an O vacancy in amorphous InGaZnO4 of low density (5.53 g/cm³) was studied in DD-PBE0 (remark: a learned potential made the glass; not checked against measurements), where its SD over sites of the lowest one-hop vacancy diffusion barrier, charge state +2 equals 0.37 eV.